First-principles data

rev-vdW-DF2 with spin-orbit coupling run on a 4-layer stack of InSe in AbbA BccB CbbC AccA stacking, sites lettered from the bottom, anions in capitals (remark: not checked against measurements) finished: contribution of layer 1 from the bottom to the conduction band minimum = 23 %, contribution of layer 2 from the bottom to the conduction band minimum = 27 %, contribution of layer 3 from the bottom to the conduction band minimum = 27 %, contribution of layer 4 from the bottom to the conduction band minimum = 23 %
GGA-PBEsol run on diffusion of the Co vacancy in bulk fluorite CoSi2 (remark: not checked against measurements) finished: migration energy barrier = 2.56 eV
r²SCAN+rVV10 run on m-HfO2 (-111) slab in vacuum (P21/c, 6 cation layers), bare, defects per 44 Å²: 2 In on Hf and 1 V_O, dopant position: cation layer 2 (surface = 1) (remark: this method missed its lab check) finished: segregation energy from the film's middle (negative if favorable) = -0.085 eV per In
r²SCAN run on Al (aluminium) [#225], cleavage fracture on a (111) plane decorated with Si_Al substitutional defects, 3.63 Si atoms/nm² (1 per 4 primitive surface cells), charge-neutral supercell, cleaved between atomic layers 2.30 Å apart (remark: not checked against measurements) finished: change in rigid work of separation per Si atom relative to the pure crystal = -0.14 eV, σ_max of the rigid traction–separation curve = 13.1 GPa, relative change in peak traction with respect to the pure crystal = -3.9 %
r²SCAN+rVV10 run on β-phase Si3N4 (0001) surface with areal densities of 6.0 NH2/nm² and 6.0 NH/nm², band of the N-H stretch of hydrogen-bonded NH2 bonded to two Si (the higher in wavenumber of 2 such; one mode per cell) at the reacting site after the step N-H* + MoF6 → N-MoF5* + HF, simulation cell of 1.5 nm² (remark: such values missed their lab check in r2SCAN+rVV10; the product may have lower forms) finished: harm. freq. = 3005 cm^-1, harmonic vibrational frequency upon H-to-D isotopic substitution = 2195 cm^-1
r²SCAN molecular dynamics run on Ge1 Si1 [#216], struck Si lattice atom, PKA bonded to 4 Ge, 144-atom supercell, 0 K, recoil along [-1 1 0.2], 43° from the direction to a bonded neighbor, impact parameter 0.5 Å relative to the Si atom 3.9 Å ahead (remark: not checked against measurements; from the kinematics of one head-on collision with a free atom) finished: threshold Xe ion energy for any lasting displacement damage = 19.6 eV, threshold electron energy for any lasting knock-on damage = 129 keV
r²SCAN+rVV10 run on TiN(111), with a full layer of O in the places of the next N, after adsorbing 19.4 F per nm², removal of one surface atom as TiF4(g), cell area 0.93 nm² (remark: not checked against measurements; a rebuilt layer, which a real surface needn't reach; an upper bound) finished: ΔE_removal at the most favorable site found, with any ligands drawn from the surface = 1.54 eV
transition-state theory with Eckart tunneling on r²SCAN-D4//ωB97X-D3(BJ) run on the gas-phase reaction H2O + SiCl(OSiH3)3 → HCl + Si(OH)(OSiH3)3, second reactant: a molecular model of a chloride; surface modeled: silica (remark: not checked against measurements) finished: log10 of the high-pressure-limit rate constant (cm³ molecule⁻¹ s⁻¹) at 100 °C = -25.0, log10 of the high-pressure-limit rate constant (cm³ molecule⁻¹ s⁻¹) at 200 °C = -22.9, log10 of the high-pressure-limit rate constant (cm³ molecule⁻¹ s⁻¹) at 300 °C = -21.4, log10 of the high-pressure-limit rate constant (cm³ molecule⁻¹ s⁻¹) at 400 °C = -20.3
RPBE//r²SCAN+rVV10 run on clean GaN(10-10), with one Al atom in the nearest like top site that isn't bonded to the site, reaction NH3(g) → NH2* + H* (dissociative adsorption; NH2 goes to the Ga atom and H to the N atom) at two bonded surface atoms (bare Ga and bare N), 1.32 nm² cell (remark: not checked against measurements) finished: energy of reaction, from isolated reactants to product = -1.52 eV
rev-vdW-DF2 run on SiCl(CH3)3(ads) → SiCl(CH3)2(ads) + CH3(ads) on Ru(0001) (remark: this method missed its lab check; only an estimate, as no saddle converged; further bonds break past the saddle) finished: forward barrier E_a,fwd, referenced to the adsorbed reactant = 0.90 eV, energy of the activated complex relative to the reactant in the gas phase = 0.19 eV
rev-vdW-DF2 run on ZrSi2 (zirconium disilicide) [#63], (021) face, outer planes as cut: Si/Si/Zr/Zr at depths of 0.0/0.4/1.0/1.3 Å, axes: 3.7 × 14.8 × 3.7 Å (remark: not checked against measurements) finished: E_surf = 1.6 J/m2
r²SCAN run on In dangling bond (backed by two As and one O) with added Cl near the interface of HfO2 on In-terminated InAs(001), 0.2 Å into the InAs from interface 1, its upper cation-terminated (001) face against HfO2 (remark: one site in one model; the site was built around H, so may be tight; a lower structure may be missing; the passivant also bonds to other atoms; not checked against measurements) finished: passivation energy ΔE_pass w.r.t. molecular Cl2 at E_F − E_VBM = E_g/2 in InAs (< 0 if exothermic) = -1.54 eV, passivation reaction energy (negative if exothermic) from HCl, releasing 1/2 H2 (Fermi level at mid-gap of InAs) = -0.57 eV
r²SCAN with half a core hole run on amorphous In-Ga-Zn oxide (In:Ga:Zn = 3:1:1), O atom (neighbours Ga at 1.89 Å (which has 4 O), Zn at 1.97 Å (3 O), Zn at 2.09 Å (5 O), In at 2.16 Å (5 O); 2.58 Å from the defect) at an O vacancy (charge +2; the missing O was bonded to 2 In and 2 Zn; nearest metals In at 2.2 Å, In at 2.3 Å, Zn at 2.4 Å, Zn at 2.8 Å and Zn at 3.0 Å) (remark: such values missed their lab check; a learned potential made the glass) finished: chemical shift of the O K absorption edge onset vs. the same atom with the defect absent = -0.19 eV, O K-edge XAS centroid shift vs. the same atom in the defect-free structure = -0.14 eV
r²SCAN+rVV10//rev-vdW-DF2 run on Al(CH3)I2* → AlI2* + CH3* on Al-terminated Al3Ti(110) (remark: this method puts whole depositions too far uphill) finished: reaction energy with each species adsorbed separately = 0.28 eV
HSE06 on r²SCAN geometries run on amorphous oxide with a metal composition of In:Ga:Zn = 2:1:1, Zn atom (bonded to 6 O at 2.01 to 2.22 Å), quenched, defect-free, sample ID 2 (remark: such values missed their lab check; a learned potential made the glass) finished: zinc-67 quadrupolar coupling C_Q = 14.9 MHz
RPBE + defect scattering theory run on Al5 Mo1 [#167] (remark: not checked against measurements; this defect holds the excess only below a site fraction of about 9e-05 at 400 °C; may not be converged with the cell's size) finished: residual resistivity per at.% of excess Mo, dilute limit, with Al vacancies on the 18e Al site = 69.0 μΩ cm
GGA-PBEsol run on anatase TiO2 with 1 Ga for Ti and 1 interstitial H in 8 formula units, lowest arrangement found, stress-free, space group P1, the ideal anatase cell's axes a ≤ b (remark: not checked against measurements) finished: unit-cell edge length a = 3.759 Å, b = 3.769 Å, unit cell parameter c = 9.632 Å, volume per formula unit = 34.11 Å3, max(abs(α − 90°), abs(β − 90°), abs(γ − 90°)) = 0.4 degrees
RPBE run on (22-43)[1-100] symmetric tilt grain boundary in hcp Re (remark: not checked against measurements; may depend on the cell's size) finished: work of separation, W_sep = 5.10 J/m2
HSE run on H_i in amorphous InGaZnO4 generated with a cooling rate of 3 K/ps, per-site values, averaged (remark: a learned potential made the glass; not checked against measurements; leaves out levels buried in the valence band, so may be too shallow; some of its traps are shallow in r2SCAN, and may ionise in a larger cell) finished: filled Kohn-Sham defect level relative to the conduction band minimum (charge -1, as a hydroxyl beside two trapped electrons) = -0.88 eV
r²SCAN+rVV10 run on calcium- and hafnium-codoped wurtzite AlN, with 8.33% and 8.33% of cation sites occupied, respectively, (0001) film, ε_xx = ε_yy = 0%, single SQS cell (Al40Ca4Hf4N48) finished: cell volume per cation = 22.40 Å3, unit-cell c/a ratio = 1.575, average internal structural parameter u = 0.3866, mean in-plane stress (tensile positive) = 0.0 GPa
rev-vdW-DF2 run on substitutional N on the Te site in freestanding 2H-MoTe2 monolayer (remark: a lower bound, as the guest's own compounds aren't counted; not checked against measurements) finished: formation energy at q = 0 under molybdenum-rich conditions with N2 gas as the nitrogen source = 0.42 eV, formation energy at q = 0 under tellurium-rich conditions with N2 gas as the nitrogen source = 0.69 eV
r²SCAN run on Cu self-diffusion along the coincidence interface of Cu(111) with Al-terminated α-Al2O3(0001), matched at 13:4 surface cells, rotated by 13.9°, Al2O3 strained by -4.2% and -4.2% (remark: this method missed its lab check; an idealized interface; metastable, as the host can rebuild around the defect; the cell's two interfaces act on each other across the thin layer) finished: sum of migration energy along [-101] and any defect formation energy = 1.17 eV, sum of migration energy along [1-21] and any defect formation energy = 1.17 eV, minimum activation energy over directions, referenced to bulk diffusion = -0.79 eV
r²SCAN run on a random zinc-blende In0.75Ga0.25P alloy finished: unit-cell edge length a = 5.791 Å, average Ga-P bond length = 2.394 Å, average In-P bond length = 2.548 Å
r²SCAN+rVV10 with HSE06 band edges run on Al1 As4 In3 [#215], In-site C, ordered compound, μ_i set to the pure elements (remark: not checked against measurements) finished: formation energy with the Fermi level at midgap = 4.89 eV, stable charge state q at midgap E_F = 1 e